{"compound": "tetragonal LiCdPO4", "space_group": "#82", "system": "-0.8% biaxial strain in the (110) plane", "method": "PBE", "computed smallest direct gap [eV]": 3.744}
{"compound": "cubic SrHfO3", "system": "-1.6% uniaxial strain along [110]", "lab value": "unstrained SrHfO3 (cubic perovskite, Pm-3m): band gap 6.1 eV", "method": "mBJ", "computed band gap [eV]": 5.1}
{"compound": "B2AlP2As", "space_group": "P3m1", "system": "+2.4% uniaxial strain along [0001]", "method": "GW (G0W0@PBE)", "computed smallest direct gap [eV]": 2.441}
{"compound": "PbSnS2", "system": "isolated sheet, -0.75% biaxial strain in its plane", "method": "RPBE", "remark": "doubtful", "electron affinity [eV]": 3.3}
{"compound": "InGaTe2", "space_group": "I222", "system": "-4.5% biaxial strain in the (001) plane", "method": "PBE", "volume [Å³ per atom]": 30}
{"compound": "hexagonal MoReSe4", "space_group": "#187", "method": "vdW-DF-cx", "density of states within about 0.2 eV of the Fermi level [states/eV per atom]": 0.563}
{"compound": "tetragonal Cs2K4Co2O5", "space_group": "#136", "method": "PBE+U", "largest spin moment on one atom [μB]": 2.510}
{"compound": "orthorhombic TiAl2", "space_group": "#65", "system": "+2.25% uniaxial strain along [001], other dimensions held", "method": "PET-OMat-S (machine-learned potential)", "energy relative to the unstrained cell [meV/atom]": 4.448, "uniaxial stress, positive in tension [GPa]": 3.841}
{"compound": "tetragonal TaAs", "space_group": "#109", "method": "rev-vdW-DF2", "lowest optical phonon at the zone centre (negative if imaginary) [cm⁻¹]": 121.5}
{"compound": "ZnTe", "system": "+2.4% biaxial strain in the (001) plane, other dimensions held", "method": "Stillinger-Weber (force field)", "energy relative to the unstrained cell [meV/atom]": 11.60, "mean in-plane stress, positive in tension [GPa]": 2.686}
{"compound": "tetragonal NiCu8Al3", "space_group": "#119", "system": "on the lattice of NiCu8Sn3", "method": "PBEsol", "computed band gap [eV]": 0.0}
{"compound": "trigonal In2AlAsSb2", "space_group": "#156", "system": "on the lattice of Ga2AlAsSb2", "method": "LDA", "density of states within about 0.2 eV of the Fermi level [states/eV per atom]": 0.035}